First-principles data

RPBE run on F solute at the Σ5(310)[001] STGB in fcc Ir, solute concentration at the boundary of 1 atom/0.94 nm² (remark: the same calculation in r2SCAN missed its lab check) finished: impurity segregation energy from substitutional solution in bulk iridium, energetically most favourable site (negative if bound) = -1.65 eV